First-principles data

a test of r2SCAN+U's magnetic order (no splitting calculated) predicts that Li$_4$Fe$_3$Ti$_3$Sb$_2$O$_{16}$ (P1) (remark: not an altermagnet) has an average altermagnetic spin splitting (HSE06) of 0.000 eV.